{"compound": "EtI adsorbed on bare Mo(110)", "system": "coverage 0.89 per nm², reacted: split into C2H5 (on Mo) and I (on Mo), 1 I-C bond opened", "method": "r2SCAN+rVV10", "remark": "this method missed its lab check; other products may be lower", "ΔE_ads, reactive, from the gas phase (exothermic < 0) [eV]": -3.78}
{"compound": "gaseous Si(OEt)4⁺", "system": "doublet, cation of: tetraethoxysilane (TEOS)", "method": "ωB97X-D3(BJ)", "zero point energy (ZPE) [eV]": 7.780}
{"compound": "Si(111) slab with a single H atom adsorbed on every top-layer atom", "system": "band of the antisymmetric deformation of CH3 bonded to C (mixed with the scissor of CH2 bonded to C and N; 7 modes per cell) at the reacting site after the step Si-H* + Hf(NEtMe)4 → Si-Hf(NEtMe)3* + HNEtMe, computational cell 1.2 nm² in area", "method": "rev-vdW-DF2", "remark": "not checked against measurements; the product may have lower forms", "per-cell infrared absorption intensity for light polarized normal to the surface [km/mol]": 1.0}
{"compound": "gas-phase electron-impact dissociative ionization e + HCOOH → HOCO⁺ + H + 2e", "system": "parent molecule: formic acid", "method": "B2GP-PLYP-D3(BJ)//ωB97X-D3(BJ)", "remark": "this method's mean absolute error is over its lab check's limit", "thermodynamic threshold energy at 0 K [eV]": 12.14}
{"compound": "W(110) (clean surface)", "system": "reaction Ru(EtCp)2 → Ru(EtCp)* + EtCp* (Ru(EtCp)2 = bis(ethylcyclopentadienyl)ruthenium) at a full inhibitor layer of bis(dimethylamino)dimethylsilane (bound by SiMe2(NMe2)2 → SiC4H12N* + C2H6N*; 1.3 per nm²), lateral cell area 1.48 nm², under 10 Pa of gas", "method": "transition-state theory on optB88-vdW//r2SCAN+rVV10", "remark": "not checked against measurements; from a constrained structure, not a true saddle; the inhibitors move aside, over an unknown barrier; with estimated vibrations", "log10(net TOF / s⁻¹) at 150 °C, without competing reactions": -21.1, "log10(net TOF / s⁻¹) at 250 °C, without competing reactions": -17.5, "log10(net TOF / s⁻¹) at 350 °C, without competing reactions": -16.0}
{"compound": "aqueous cleavage of the Si-O bond of Si(CH3)2(CH2OC(O)(C(CH3)(=CH2)))-OCH3 by acid hydrolysis with H3O⁺", "system": "associative pathway, 3 additional explicit waters, etchant concentration 1 mol/L", "method": "ωB97M-V/SMD//B3LYP-D4", "remark": "this method missed its lab check", "relative electronic energy of the pre-reactive complex (separated reactants set to zero) [kJ/mol]": -50.9, "electronic energy of the first transition structure (Si–O formation accompanied by H transfer) measured from the reactants at infinite separation [kJ/mol]": -27.3, "E_el(adduct intermediate) − E_el(separated reactants) [kJ/mol]": -33.9, "electronic energy of TS2 (Si-O bond cleavage and H transfer) relative to the separated reactants [kJ/mol]": -18.0, "product complex (PC) electronic energy relative to infinitely separated reactants [kJ/mol]": -52.7}
{"compound": "electron-impact fragmentation of TiCl(OH) gas into the cation Ti(OH)⁺ and the atomic anion Cl⁻", "method": "CCSD(T)//ωB97X-D3(BJ)", "remark": "not checked against measurements", "thermodynamic threshold energy at 0 K [eV]": 8.30}
{"compound": "1T-SnS2 monolayer, free-standing, with one top-side S point vacancy and one Mg atom", "method": "RPBE on r2SCAN+rVV10 geometries", "remark": "not checked against measurements; a trap on the path costs more to leave; from below, a trap on the path costs more to leave", "out-of-plane diffusion barrier across the sheet from the top side, from the landing site [eV]": 0.54, "ΔE‡ for upward passage through the sheet, relative to the landing site on the lower face [eV]": 1.17}
{"compound": "(0001) face of 4H-SiC with one hydrogen atom bonded to every surface silicon atom", "system": "etch step (*C)3SiH + HF(g) → (*C)2SiHF + *CH (HF breaking the Si-C back bond), simulation box with 0.98 nm² in-plane area", "method": "r2SCAN+rVV10", "remark": "not checked against measurements; on the hexagonally stacked one of this polytype's two terraces", "energy of adsorption before reaction (negative = favourable) [eV]": -0.10, "reaction energy from separated reactants to product [eV]": 0.49}
{"compound": "gas-phase reaction Ti(nPr)(OMe)3 → Ti(OMe)3 + nPr", "method": "r2SCAN-D4//PBE0-D3(BJ)", "bond strength as the dissociation enthalpy at T = 298 K [kJ/mol]": 223.1}
{"compound": "bare Ru(0001) slab", "system": "surface Ru atom (bonded to H and 9 Ru; level with the adsorbate-free surface's top heavy atom; one of 2 alike) beside reacted SiH2 (split into SiH (on Ru) and H (on Ru)), areal coverage of 0.99 per square nanometer", "method": "RPBE ΔSCF on r2SCAN+rVV10 geometries", "remark": "its lab check passed, but had no case like this; other products may be lower", "Ru 3d5/2 BE (vs. E_F, one-point calibration to experiment) [eV]": 279.68, "Ru 3d5/2 chemical shift referenced to the substrate's own Ru 3d5/2 line [eV]": -0.31}
{"compound": "bare Ni(100)", "system": "surface Ni atom (bonded to 12 Ni; 1.7 Å below the surface's top heavy atom; one of 16 alike)", "method": "r2SCAN on r2SCAN+rVV10 geometries", "ground-state Bader charge of Ni [e]": 0.01, "q_Bader(Ni) with the core hole (hole charge included) [e]": 0.17, "local spin moment m_s(Ni) in the ground state [μ_B]": 0.75, "on-site spin magnetic moment μ_s of Ni (XPS final state, with core hole) [μ_B]": -0.04}
{"compound": "Al3Nb", "space_group": "I4/mmm, tetragonal", "system": "randomly distributed substitutional Nb on Al sites, D0_22 phase, defects on 4% of Al sites, or 3.1 per 100 total sites, no lattice vibrations, isotropic average", "method": "r2SCAN + Kubo-Greenwood on PBEsol geometries", "remark": "not checked against measurements; over 15% unsure, as the sampled cells differ; the true value may be far higher, owing to localization; the host has few or slow carriers, so it may be off severalfold", "ρ_0 [micro-ohm cm]": 434, "ratio of residual resistivity ρ_0 to defect content [μΩ cm per % of sites]": 140}
{"compound": "a free-standing (001) film of 12 cation layers cut from polar orthorhombic (Pca21) HfO2", "system": "polar axis c, bare, faces named by its polarization as cut", "method": "one-shot HSE06 on r2SCAN+rVV10 orbitals and geometries", "remark": "not checked against measurements; the film left that phase as it relaxed, and what it became depends on the search; the phase may yet survive in DFT; a lower form may have been missed; the k-mesh can miss a band edge", "ionization energy at the positive polar face [eV]": 8.24, "ionisation energy I of the surface with negative bound charge [eV]": 8.23, "electron affinity χ of the positively poled surface [eV]": 2.79, "electron affinity E_vac − E_C on the side with negative bound polarization charge [eV]": 2.78, "calculated energy gap (counting any surface states) [eV]": 5.45}
{"compound": "amorphous In-Ga-Zn-O (In:Ga:Zn = 2:3:1)", "system": "O atom (bonded to 2 Ga and 2 Zn at 1.90 to 2.15 Å), defect-free, melt-quenched sample 2", "method": "r2SCAN with semicore states", "remark": "such values missed their lab check; a learned potential made the glass", "nuclear quadrupole coupling constant C_Q of ¹⁷O [MHz]": -2.33}
{"compound": "single Mo atom adsorbed on unsupported monolayer h-BN with an O-substituted B vacancy (3 rim sites occupied by O)", "system": "adsorbed state, 71-atom supercell of the sheet", "method": "HSE06+rVV10 on r2SCAN+rVV10 geometries", "highest occupied level relative to vacuum on the atom side [eV]": -4.08, "ε_LUMO relative to E_vac on the atom's side [eV]": -1.73}
{"compound": "wurtzite AlN with Mg on 25% of the cation sites and V on 12.5% of the cation sites", "system": "stress-free, one quasi-random Al30Mg12V6N48 cell, single domain", "method": "r2SCAN", "remark": "not checked against measurements; the gap is narrow, which makes responses unsure", "elastic modulus C11 [GPa]": 316, "elastic modulus C12 [GPa]": 125, "elastic modulus C13 [GPa]": 109, "elastic modulus C33 [GPa]": 251, "elastic modulus C44 [GPa]": 94}
{"compound": "reaction of [SiO(OH)3]⁻ with C2H2O4 in water to give [Si(C2O4)(OH)3]⁻ and H2O", "system": "ligand, in any protonation state: oxalate", "method": "DLPNO-CCSD(T)/CBS//B3LYP-D4 plus ωB97M-V/SMD solvation with no outer waters", "remark": "not checked against measurements, and ωB97M-V/SMD's mean absolute error on binding constants is 8.1 log units", "decadic logarithm of K_eq at 25 °C": 12.5}
{"compound": "hydroxylated α-Al2O3(0001), with 15.3 bridging OH per nm²", "system": "band of the antisymmetric C-H stretch of CH3 bonded to C (4 modes per cell) at the reacting site after the step O-H* + Hf(MeCp)2Me(OMe) → O-Hf(MeCp)2(OMe)* + CH4, 1.4 nm² cell", "method": "PBEsol", "remark": "not checked against measurements; the product may have lower forms", "per-cell infrared absorption intensity for light polarized normal to the surface [km/mol]": 17}
{"compound": "aqueous cleavage of the In-O bond of In(OH)2(H2O)-OSn(OH)3 (a cluster model of an oxide of In, Ga, Zn or Sn, such as IGZO or ITO) by F⁻", "system": "3 extra explicit H2O, [etchant] = 1 M, incoming ligand coordinates to the metal first", "method": "LC-ωPBE-D3(BJ)/SMD//B3LYP-D4", "remark": "this method missed its lab check; the change with temperature is unreliable; the metal has fewer neighbors than in many solids, so may react far more easily than its film; the metal may hold too few waters; ωB97M-V's barriers on metals are below measured ones; forms with a further bridge, which can be much lower, were left out", "per-bond log10 TST rate (rate in s⁻¹) for 1 M etchant at T = 80 °C": 8.1}
{"compound": "gas-phase reaction Al(CH3)ClI → AlI + CH3Cl", "method": "RPBE//PBE0-D3(BJ)", "remark": "not checked against measurements", "enthalpy of reaction at 298 K [kJ/mol]": 257.9}
{"compound": "wet-chemical oxidation of the Ge-Ge bond in a GeF3-GeH3 cluster representing germanium by aqueous PAA (peracetic acid)", "system": "microsolvated by 3 additional H2O, c(etchant) = 1 mol/L, oxidation in multiple steps", "method": "r2SCAN-D4/SMD//B3LYP-D4", "remark": "this method missed its lab check", "Gibbs energy change ΔG for forming the prereaction complex from the separated reactants at 25 °C [kJ/mol]": 24.2, "Gibbs free energy of TS1 (Ge–O formation, Ge–Ge cleavage and H transfer) relative to the separated reactants at 25 °C [kJ/mol]": 35.6, "Gibbs energy of the first intermediate relative to the separated reactants (with the bond broken and nothing in its place, 25 °C) [kJ/mol]": 16.6, "G(INT2) − G(separated reactants) at 25 °C (bond cleaved, no new bond in its place) [kJ/mol]": 17.4, "Gibbs energy of the third intermediate relative to the separated reactants (with the bond broken and nothing in its place, 25 °C) [kJ/mol]": 18.3, "Gibbs energy of the fourth transition state relative to the separated reactants (Ge-O forms, Ge-O breaks, O-O breaks and H transfer, 25 °C) [kJ/mol]": 43.6}
{"compound": "Th at the Σ5 (210)[001] symmetric tilt grain boundary in fcc Ir", "system": "one solute atom per 0.83 nm²", "method": "RPBE", "remark": "only its sign in r2SCAN was checked against measurements; the fracture surfaces are metastable", "ΔW_sep per solute atom (Rice-Wang), solute at the most stable site of either fracture surface, negative for embrittlement [eV]": -1.95}
{"compound": "gaseous RhF2(OH)", "system": "name: difluoro(hydroxo)rhodium", "method": "PBE0-D3(BJ)//ωB97X-D3(BJ)", "remark": "not checked against measurements", "vertical ionization energy [eV]": 10.77, "vertical EA [eV]": 2.44, "adiabatic electron affinity (EA_a) [eV]": 2.90, "anion VDE [eV]": 3.39}